First-principles data

- ScIn3Al3N7 [Cm]: DFT-PBEsol formation energy -0.84 eV per atom
- GeSi5 (100) [Pmn21], 7.7 Å film, hydrogen-capped: DFT-PBEsol surface energy relative to the bulk and H2 molecules 0.204 J/m²
- ordered Ga0.5Al0.5BP2 [Cm]: PET-OMat-S (machine-learned potential) bulk modulus 109 GPa
- Sc6GeTe5 [C2/m]: DFT-HSE06 (remark: doubtful: it includes the strain energy of another functional's geometry) formation energy -1.28 eV per atom